Calculations on Pm-3m Fe4N(110) on P-4m2 HgCdTe2(100) [zincblende (110)] with r2SCAN+rVV10 with HSE06 band edges (remark: this method failed a lab check: a barrier's change between two metals on one substrate) yield an electron barrier of -0.31 eV and a hole barrier of 0.74 eV. Calculations on a ZrSi/Ga$_2$AsSb(001) stack with r2SCAN with HSE06 band edges (remark: this method failed a lab check: a barrier's change between two contacts on one III–V crystal; this method failed a lab check: a barrier's change between two nitrides or other such compounds on Si or Ge) yield an electron barrier of 0.09 eV and a hole barrier of 0.32 eV. Calculations on a film of tetragonal WB(001) on cubic GeTe(100) with r2SCAN+rVV10 with HSE06 band edges (remark: this method failed a lab check: a barrier's change between two metals on one substrate) yield an electron barrier of 0.41 eV and a hole barrier of -0.13 eV. Calculations on a film of monoclinic Ni$_3$Sn$_4$(20$\bar{1}$) on monoclinic LuNbO$_4$(010) with r2SCAN+rVV10 with HSE06 band edges (remark: this method failed a lab check: a barrier's change between two metals on one substrate) yield an electron barrier of 0.56 eV and a hole barrier of 4.65 eV. With r2SCAN with HSE06 band edges, we obtain for a MoP/AlN(0001) stack (remark: this method failed its lab check) an electron barrier of 2.14 eV and a hole barrier of 3.47 eV. With r2SCAN with hybrid band edges, we obtain for amorphous Y0.6Al0.4O1.5 on Si (remark: a learned potential made the glass; this method failed its lab check) an electron barrier of 1.752 eV and a hole barrier of 3.337 eV. Calculations on LaRh2 on 6H-SiC(000-1) with r2SCAN with HSE06 band edges (remark: this method failed its lab check) yield an electron barrier of 1.00 eV and a hole barrier of 1.91 eV. Calculations on Mo(110)/La$_2$SiO$_5$($\bar{1}$01) (X1 oxyorthosilicate type) with r2SCAN+rVV10 with HSE06 band edges yield an electron barrier of 2.17 eV. Calculations on CuAu(101)/CuAlO$_2$(01$\bar{1}$2) (delafossite type) with r2SCAN+rVV10 with HSE06 band edges yield an electron barrier of 1.77 eV. With r2SCAN+rVV10 with HSE06 band edges, we obtain for a film of orthorhombic RuB$_2$(110) on monoclinic NdS$_2$(100) (remark: this method failed a lab check: a barrier's change between two metals on one substrate; 4f levels left out) an electron barrier of -0.27 eV and a hole barrier of 1.29 eV. Calculations on a film of monoclinic TiO(20$\bar{1}$) on orthorhombic CaB$_2$O$_4$(101) with r2SCAN+rVV10 with HSE06 band edges (remark: this method failed a lab check: a barrier's change between two metals on one substrate) yield an electron barrier of 1.26 eV and a hole barrier of 5.96 eV. With r²SCAN, we obtain for the junction between (001)-oriented IrSi and (111)-oriented Si (remark: an idealized interface; this method failed its lab check) an electron barrier of 0.61 eV and a hole barrier of 0.17 eV. Calculations on RuB2 on α-Ga2O3(11-20) with r2SCAN with HSE06 band edges (remark: this method failed its lab check) yield an electron barrier of 0.56 eV and a hole barrier of 4.07 eV. Calculations on a film of NaCl-type InTe(111) on rhombohedral RbNdSe$_2$(0001) with r2SCAN+rVV10 with HSE06 band edges (remark: this method failed a lab check: a barrier's change between two metals on one substrate; 4f levels left out) yield an electron barrier of 2.46 eV and a hole barrier of 0.05 eV. Calculations on VPt2 on InP(001) with r2SCAN with HSE06 band edges (remark: this method failed its lab check) yield an electron barrier of 0.44 eV and a hole barrier of 0.90 eV. With r2SCAN+rVV10 with HSE06 band edges, we obtain for a film of tetragonal TiAl$_3$(101) on layered LiNbO$_2$(0001) (remark: this method failed a lab check: a barrier's change between two metals on one substrate) an electron barrier of 2.18 eV and a hole barrier of 0.18 eV. With r2SCAN+rVV10 with HSE06 band edges, we obtain for Fm-3m ZrC(100) on P-3m1 La2O3(0001) (remark: this method failed a lab check: a barrier's change between two metals on one substrate) an electron barrier of 1.96 eV and a hole barrier of 3.32 eV. With r2SCAN with HSE06 band edges, we obtain for a Be$_5$Au/4H-SiC(0001) stack (remark: this method failed its lab check) an electron barrier of 1.36 eV and a hole barrier of 1.78 eV. Calculations on a film of trigonal NiTe$_2$(0001) on orthorhombic Ta$_3$I$_7$(001) with r2SCAN+rVV10 with HSE06 band edges (remark: this method failed a lab check: a barrier's change between two metals on one substrate) yield an electron barrier of 0.35 eV and a hole barrier of 0.89 eV. Calculations on LaC2 on GaN(0001) with r2SCAN with HSE06 band edges (remark: this method failed its lab check) yield an electron barrier of 0.82 eV and a hole barrier of 2.34 eV. Calculations on YGa2 on Ge(001) with r2SCAN with HSE06 band edges (remark: this method failed its lab check) yield an electron barrier of 0.35 eV and a hole barrier of 0.31 eV. With r2SCAN+rVV10 with HSE06 band edges, we obtain for a film of fcc Cu(110) on β-Zr$_2$N$_2$S(10$\bar{1}$0) (remark: this method failed a lab check: a barrier's change between two metals on one substrate) an electron barrier of 0.13 eV and a hole barrier of 1.30 eV. Calculations on Cu(111)/WO$_3$(010) (monoclinic tungsten trioxide type) with r2SCAN+rVV10 with HSE06 band edges yield an electron barrier of -0.04 eV. Calculations on TaRh3 on AlGaAs2(001) with r2SCAN with HSE06 band edges (remark: this method failed its lab check) yield an electron barrier of 0.90 eV and a hole barrier of 0.84 eV.